Simulation summary

When an ordered monolayer of the thiol C18H38S (R-SH → RS* + ½ H2, R = octadecyl) on clean Al(111) single-crystal surface (grafting density 4.84 molecules/nm², 1 per simulation cell) is calculated with BEEF-vdW on rev-vdW-DF2 geometries (remark: not checked against measurements), the bare-surface work function Φ0 is 4.32 eV.

We ran rev-vdW-DF2 on an ordered monolayer of the thiol C6HF5S (R-SH → RS* + ½ H2, R = pentafluorophenyl) on clean Ag(111) single-crystal surface (grafting density 3.47 molecules/nm², 2 per simulation cell) (remark: not checked against measurements) and found that its bare-surface work function Φ0 is 4.78 eV.

We ran optB88-vdW on rev-vdW-DF2 geometries on an ordered monolayer of the carboxylic acid C9H18O2 (R-COOH → RCOO* + ½ H2, R = octyl) on bare NiAl(110) (3.46 molecules per nm², 2 per cell) (remark: not checked against measurements; noisy by about 0.05 eV) and found that its bare-surface work function Φ0 is 4.88 eV.

When an ordered monolayer of the phosphonic acid C18H39O3P (R-PO(OH)2 → RPO3H* + H*, R = octadecyl, H* on a surface anion) on bare (110)-oriented RuO2 surface (grafting density 3.4 molecules/nm², 2 per simulation cell) is calculated with r²SCAN+rVV10 on rev-vdW-DF2 geometries (remark: not checked against measurements; r2SCAN+rVV10's magnetism here may be an artefact), the bare-surface work function Φ0 is 5.62 eV.

We ran optB88-vdW on rev-vdW-DF2 geometries on an ordered monolayer of the thiol C6H6S (R-SH → RS* + ½ H2, R = phenyl) on clean Ti(0001) single-crystal surface (grafting density 4.49 molecules/nm², 2 per simulation cell) (remark: not checked against measurements; r2SCAN+rVV10's magnetism here may be an artefact; noisy by about 0.05 eV) and found that its bare-surface work function Φ0 is 4.58 eV.

We ran optB88-vdW on rev-vdW-DF2 geometries on an ordered monolayer of the phosphonic acid C12H24F3O3P (R-PO(OH)2 → RPO3H* + ½ H2, R = 12,12,12-trifluorododecyl) on bare Cu(100) (4.51 molecules per nm², 2 per cell) (remark: not checked against measurements; noisy by about 0.05 eV) and found that its bare-surface work function Φ0 is 4.85 eV.

When an ordered monolayer of the phosphonic acid C18H39O3P (R-PO(OH)2 → RPO3* + H2, R = octadecyl) on clean Pt(111) single-crystal surface (grafting density 4.28 molecules/nm², 2 per simulation cell) is calculated with optB88-vdW on rev-vdW-DF2 geometries (remark: not checked against measurements; noisy by about 0.05 eV), the bare-surface work function Φ0 is 5.98 eV.

We ran optB88-vdW on rev-vdW-DF2 geometries on an ordered monolayer of the thiol C12H23F3S (R-SH → RS* + ½ H2, R = 12,12,12-trifluorododecyl) on bare Ta(110) (4.35 molecules per nm², 1 per cell) (remark: not checked against measurements; noisy by about 0.05 eV) and found that its bare-surface work function Φ0 is 4.99 eV.

We ran optB88-vdW on rev-vdW-DF2 geometries on an ordered monolayer of the alcohol C10H5F17O (R-OH → RO* + ½ H2, R = 1H,1H,2H,2H-perfluorodecyl) on bare (100)-oriented TiN surface (grafting density 3.2 molecules/nm², 2 per simulation cell) (remark: not checked against measurements; noisy by about 0.05 eV) and found that its bare-surface work function Φ0 is 3.19 eV.

When an ordered monolayer of the sulfonic acid C10H5F17O3S (R-SO3H → RSO3* + ½ H2, R = 1H,1H,2H,2H-perfluorodecyl) on bare (110)-oriented RuAl surface (grafting density 2.28 molecules/nm², 2 per simulation cell) is calculated with optB88-vdW on rev-vdW-DF2 geometries (remark: not checked against measurements; r2SCAN+rVV10's magnetism here may be an artefact; noisy by about 0.05 eV), the bare-surface work function Φ0 is 4.93 eV.

We ran BEEF-vdW on rev-vdW-DF2 geometries on an ordered monolayer of the thiol C10H5F17S (R-SH → RS* + ½ H2, R = 1H,1H,2H,2H-perfluorodecyl) on clean Ir(111) single-crystal surface (grafting density 2.24 molecules/nm², 1 per simulation cell) (remark: not checked against measurements) and found that its bare-surface work function Φ0 is 5.72 eV.

When an ordered monolayer of the thiol C6H6S (R-SH → RS* + ½ H2, R = phenyl) on bare θ-TaN(0001), ending in Ta (4.48 molecules per nm², 2 per cell) is calculated with optB88-vdW on rev-vdW-DF2 geometries (remark: not checked against measurements; noisy by about 0.05 eV), the bare-surface work function Φ0 is 5.26 eV.